Computed values

At the HSE06 hybrid DFT level, hexagonal Ba3Ir(CN)3 (space group P63/m) shows a calculated band gap of 1.1 eV.
According to HSE06 hybrid DFT, hexagonal Hg3W7P2S12 (space group P-6) has a calculated band gap of 1.8 eV.
According to HSE06 hybrid DFT, tetragonal Li2PbGeS4 (space group P4122) has a calculated band gap of 0.6 eV. As measured, Li2PbGeS4 (tetragonal, I-42m) has a band gap of 2.41 eV.
At the HSE06 hybrid DFT level, rhombohedral CaGe3Te4 (space group R3m) shows a calculated band gap of 1.1 eV.
According to evGW0, double perovskite Ba2YSbO6 has a calculated band gap of 6.5 eV.
According to HSE06 hybrid DFT, monoclinic SrCdNbN3 (space group Cc) has a calculated band gap of 3.1 eV.
According to r2SCAN+rVV10, triclinic SrS7O22 (space group P1) has a calculated band gap of 5.6 eV.
According to DD-r2SCANH with spin-orbit coupling, rhombohedral CsIBr2 (space group R-3m) has a calculated band gap of 3.8 eV.
According to r2SCAN meta-GGA, tetragonal ZnSeO4 (space group I-4) has a calculated band gap of 3.9 eV.
According to an optimally tuned hybrid with spin-orbit coupling, orthorhombic YAlGeO5 (space group Pbam) has a calculated band gap of 7.2 eV.
At the HSE06 hybrid DFT level, LiCd2SbI2 (space group I-4m2) shows a calculated band gap of 1.8 eV.
At the HSE06 hybrid DFT level, cubic LiBH4 (space group P213) shows a calculated band gap of 7.5 eV.
At the HSE06 hybrid DFT level, Li2GeSe3 (space group Cmc21) shows a calculated band gap of 1.4 eV.
At the GW (G0W0@r2SCAN) level, cubic InBF4 (space group P213) shows a calculated band gap of 8.0 eV.
According to r2SCAN meta-GGA, tetragonal Zn2SiO4 (space group I-42m) has a calculated band gap of 3.3 eV. As measured, Zn2SiO4 (willemite, R-3) has a band gap of 5.4 eV.
According to r2SCAN meta-GGA, orthorhombic BaSnCl4 (space group Amm2) has a calculated band gap of 3.5 eV.
According to HSE06 hybrid DFT, rhombohedral NbReO6 (space group R3) has a calculated band gap of 3.2 eV.
At the HSE06 hybrid DFT level, monoclinic CsCl2F7 (space group C2/m) shows a calculated band gap of 4.8 eV.
According to HSE06 hybrid DFT, AsSeBr (space group P21/m) has a calculated band gap of 1.6 eV.
According to HSE06 hybrid DFT, rhombohedral NbSCl (space group R3m) has a calculated band gap of 1.3 eV.
At the HSE06 hybrid DFT level, hexagonal Rb4Au3Se3Br (space group P-6m2) shows a calculated band gap of 2.5 eV.
According to r2SCAN meta-GGA, cubic Nb6AlSb (space group Pm-3) has a calculated band gap of 0.0 eV.
At the r2SCAN meta-GGA level, Ba(N3)I (space group P21/m) shows a calculated band gap of 3.4 eV.
At the HSE06 hybrid DFT level, Ba2PbZrO6 (space group P4/mbm) shows a calculated band gap of 1.9 eV.
At the HSE06 hybrid DFT level, rhombohedral AgMgF3 (space group R-3) shows a calculated band gap of 4.0 eV.
At the r2SCAN meta-GGA level, hexagonal Sc2O2Se (space group P63/mmc) shows a calculated band gap of 1.5 eV.
At the GGA-PBE level, GaAlV2O8 (space group Cm) shows a calculated band gap of 2.0 eV.
According to r2SCAN+D4, orthorhombic HgCdAsBr (space group Pmma) has a calculated band gap of 1.5 eV.
At the HSE06 hybrid DFT level, Ba3Pb6As4S15 (space group R3m) shows a calculated band gap of 2.4 eV.
At the HSE06 hybrid DFT level, RbBiHgSe3 (space group Cmcm) shows a calculated band gap of 1.7 eV.
At the HSE06 hybrid DFT level, rhombohedral Sr2NCl (space group R-3m) shows a calculated band gap of 2.9 eV.
At the r2SCAN meta-GGA level, tetragonal Ca2Pb5Sb (space group P4/mmm) shows a calculated band gap of 0.0 eV.